DFT results

In4PN3 (P-43m) / optB86b-vdW / G_H: 40.16 GPa / VRH Young's modulus: 106.7 GPa / elastic constant C11: 137.0 GPa / elastic constant C12: 87.04 GPa / elastic constant C44: 55.23 GPa / Poisson's ratio (Hill): 0.329
H₄K₂Na₂S₃Se (#8) / GGA-PBE / electron band mass: 0.36 m_0
ordered Sc₀.₅Ga₀.₅N (#166), using the ScInN₂ cell parameters / GGA-PBE / theoretical band gap: 0.73 eV
Al₃NiPt (#156), under uniaxial strain of -0.8% in the [11̄00] direction / GGA-PBE / lattice parameter a: 4.124 Å / lattice parameter c: 5.093 Å / theoretical density: 7.369 g/cm³ / mean nearest-neighbor separation: 2.486 Å / shortest bond length from Al to its first coordination sphere: 2.461 Å / longest Al–neighbour distance in the first coordination sphere: 3.094 Å